Calculated properties

| Formula | Space group | Case | Theory | Remark | Result |
|---|---|---|---|---|---|
| ordered Mg3In0.75Ga0.25 | P4/mmm, no. 123 | neutral In-on-Mg antisite (InMg) (site 5 of 5), 32 atoms per supercell | HSE06 hybrid DFT | - | mean density of states in a window of roughly ±0.4 eV centred on E_F 0.349 states/eV per atom |
| ordered Ta7W0.5Mo0.5 | P4/mmm, no. 123 | - | HSEsol | - | mean density of states in a window of roughly ±0.4 eV centred on E_F 0.996 states/eV per atom |
| Hf6PtGe2 | P31m | - | HSE06 hybrid DFT | - | mean density of states in a window of roughly ±0.4 eV centred on E_F 0.609 states/eV per atom |
| Pt2BiTe3 | P-3m1 | In substituting for Bi, 1 in 6 | DFT (PBEsol) | - | mean density of states in a window of roughly ±0.4 eV centred on E_F 0.414 states/eV per atom |
| Ag2Cu3In | P3m1, no. 156 | - | HSEsol | - | mean density of states in a window of roughly ±0.4 eV centred on E_F 0.261 states/eV per atom |
| Sc2C | P-3m1, no. 164 | Ti replacing Sc (TiSc), 1 in every 18 substituted | r2SCAN+SOC | - | mean density of states in a window of roughly ±0.4 eV centred on E_F 0.772 states/eV per atom |
| Mg4Zr5 | I4/mmm | neutral Zr vacancy (next to 6 Mg and 6 Zr), 27-atom cell | HSE06 hybrid DFT | doubtful: the average over energy may be far from the value at the Fermi level itself, and can even change the other way | mean density of states in a window of roughly ±0.4 eV centred on E_F 0.786 states/eV per atom |
| ZrVGe | I4/mmm, no. 139 | - | HSE06 hybrid DFT | - | mean density of states in a window of roughly ±0.4 eV centred on E_F 0.419 states/eV per atom |
| YAuSi | P31m, no. 157 | neutral Si-site vacancy (VSi) (next to 6 Au and 3 Y), 27 atoms per supercell | r2SCAN meta-GGA | - | mean density of states in a window of roughly ±0.4 eV centred on E_F 0.272 states/eV per atom |
| Mg3La4Ag | P4/mmm | neutral La-on-Mg antisite (14-fold site), 32-atom cell | HSE06 hybrid DFT | - | mean density of states in a window of roughly ±0.4 eV centred on E_F 0.827 states/eV per atom |
| FePd9Ag2 | P4/mmm, no. 123 | neutral Fe-on-Ag antisite (FeAg), 24 atoms per supercell | r2SCAN+rVV10 | - | mean density of states in a window of roughly ±0.4 eV centred on E_F 0.810 states/eV per atom; DOS spin polarization near E_F -32.29 %; total spin magnetic moment of the cell 15.18 Bohr magnetons; max. atomic spin moment m_s 3.614 Bohr magnetons |
| Ca3Mg3In8 | C2/m | - | GAM | - | mean density of states in a window of roughly ±0.4 eV centred on E_F 0.418 states/eV per atom |
| Ta4V3C7 | R-3m | P substituting for C (site 4 of 4), 4.76% P | optB86b-vdW | - | mean density of states in a window of roughly ±0.4 eV centred on E_F 0.475 states/eV per atom |
| HfTa3C3 | R3m, no. 160 | W replacing Ta (WTa) (site 3 of 3), 1 in every 12 substituted | r2SCAN+SOC | - | mean density of states in a window of roughly ±0.4 eV centred on E_F 0.344 states/eV per atom |
| C14 YbOs2 | - | neutral Os-site vacancy (VOs) (6-fold site), 36 atoms per supercell | DFT (PBEsol) | - | mean density of states in a window of roughly ±0.4 eV centred on E_F 3.094 states/eV per atom |
| Fe2P-type Pt2Ge | - | - | HSE06 hybrid DFT | - | mean density of states in a window of roughly ±0.4 eV centred on E_F 0.171 states/eV per atom |
| NbAlC | P4/nmm, no. 129 | neutral Al-site vacancy (VAl), 48 atoms per supercell | r2SCAN meta-GGA | - | mean density of states in a window of roughly ±0.4 eV centred on E_F 0.424 states/eV per atom |
| Ti2Rh | I4/mmm, no. 139 | In replacing Rh (InRh), dopant: In, 11.1% | r2SCAN meta-GGA | - | mean density of states in a window of roughly ±0.4 eV centred on E_F 0.603 states/eV per atom |
| TiRhAl5 | P4/mmm, no. 123 | neutral Rh-site vacancy (VRh), 28 atoms per supercell | rVV10 | - | mean density of states in a window of roughly ±0.4 eV centred on E_F 0.445 states/eV per atom |
| NbW3Se5Te3 | P1, no. 1 | Br replacing Se (BrSe) (site 5 of 5), 1 in every 10 substituted | rev-vdW-DF2 | - | mean density of states in a window of roughly ±0.4 eV centred on E_F 0.364 states/eV per atom |
| Zr5Ge3 | P63/mcm, no. 193 | Sr replacing Zr (SrZr) (8-fold site), 1 in every 20 substituted | r2SCAN meta-GGA | - | mean density of states in a window of roughly ±0.4 eV centred on E_F 0.522 states/eV per atom |
| MoNi2Si2 | P4/mbm, no. 127 | Zn replacing Si (ZnSi), 1 in every 12 substituted | HSE06 hybrid DFT | - | mean density of states in a window of roughly ±0.4 eV centred on E_F 0.269 states/eV per atom |
| LaPt4CuGa2 | R-3m, no. 166 | - | SG4 | - | mean density of states in a window of roughly ±0.4 eV centred on E_F 0.428 states/eV per atom |
| Ca2La3Sn3 | P63/mcm, no. 193 | - | SCAN+rVV10 | doubtful: the average over energy may be far from the value at the Fermi level itself, and can even change the other way | mean density of states in a window of roughly ±0.4 eV centred on E_F 0.488 states/eV per atom |